DFT results

NiCrC [P2_1/m] was studied in r²SCAN, where its enthalpy of formation equals 0.09 eV per atom.

AuTa3Sr [Pmma] was studied in r²SCAN, where its enthalpy of formation equals -0.24 eV per atom.

Ga2Fe2Ge3 [P-4m2] was studied in r²SCAN, where its enthalpy of formation equals 0.01 eV per atom.

Within r²SCAN, Mg10Ge3O16 [R-3m] (no spin) is found to have an enthalpy of formation of -2.69 eV per atom.